First-principles data

K5LiSe3 (P-62m) by PBE+D3 => formation enthalpy -1.0 eV/atom
Hf2Ta3C5 (R-3m) by DFT-r2SCAN (remark: doubtful: it includes the strain energy of another functional's geometry) => formation enthalpy -0.9 eV/atom
HfV2C2Si (P3m1) by MACE-MPA-0 (machine-learned potential) => formation enthalpy -0.5 eV/atom
half-Heusler ZrNiGe (F-43m) by DFT-PBEsol => formation enthalpy -0.8 eV/atom
ordered Ge0.25Si0.75O2 (C2) by DFT-PBE => formation enthalpy -2.5 eV/atom
PdFe (P-6m2) by revPBE (remark: doubtful: it includes the strain energy of another functional's geometry) => formation enthalpy 0.0 eV/atom
ordered Hg0.5Zn0.5Se (P3m1) by PBE+D3 (remark: doubtful: it includes the strain energy of another functional's geometry) => formation enthalpy -0.4 eV/atom
Ga4TeSe2S (P3m1), P3m1 order with 0% unlike pairs by MACE-MPA-0+D3(BJ) (machine-learned potential) => formation enthalpy -0.5 eV/atom
LaGe2 (I4/mmm) by PET-OMat-S (machine-learned potential) => formation enthalpy -0.5 eV/atom
Ti3NbSi8 (Amm2) by SCAN (remark: doubtful: it includes the strain energy of another functional's geometry) => formation enthalpy -0.5 eV/atom
CdTe (P63mc) by DFT-PBE (remark: doubtful: it includes the strain energy of another functional's geometry) => formation enthalpy -0.4 eV/atom; vs experimental value: CdTe (ZnS type, F-43m): formation enthalpy -24.33 kcal/mol, or -0.5275 eV/atom (298 K)
In2NP (P3m1) by PW91 (remark: doubtful: it includes the strain energy of another functional's geometry) => formation enthalpy 0.0 eV/atom